1. low-cristobalite SiO₂(101) (single-silanol coverage: 4.9 nm⁻²), band of the O-H stretch of hydrogen-bonded OH bonded to Si (one mode per cell) at the reacting site after the step O-H* + Hf(MeCp)2Me(OMe) → O-Hf(MeCp)2Me* + MeOH, cell area 1.6 nm²: rev-vdW-DF2 (remark: not checked against measurements; the product may have lower forms) IR intensity per cell with the field normal to the surface 190 km/mol